Computed values

When BaAgKCl4 [P21/m] is calculated with r2SCAN+rVV10, the mean atoms-in-molecules (AIM) basin volume for K is 21.7 Å3, the mean atoms-in-molecules (AIM) basin volume for Ag is 22.0 Å3, the mean atoms-in-molecules (AIM) basin volume for Ba is 26.4 Å3 and the mean atoms-in-molecules (AIM) basin volume for Cl is 32.7 Å3.